Simulation summary

crystal; symmetry; theory; calculated minimum direct energy gap [eV]
PbSn(BO₃)₂; R-3, #148; HSE06; 5.53
thallium copper iron selenide (Tl₂Cu₃FeSe₄); P4₂/mcm, #132; r2SCAN+rVV10; 0.50